Computed values

At the ωB97M-V/SMD//B3LYP-D4 level, the second intermediate in the aqueous cleavage of the Si-N bond of Si(NHSiH3)2(NH2)-NHSiH3 (a cluster model of silicon nitride) by water (3 further explicit waters, in pure water, associative path; at this point: adduct) shows a Si-N Wiberg bond order (bond to the leaving group) of 0.36, an IAO charge on the central Si atom of 1.72 e, an IAO atomic charge on the departing N atom of -0.93 e and a Wiberg bond index of the newly formed Si–O bond of 0.90.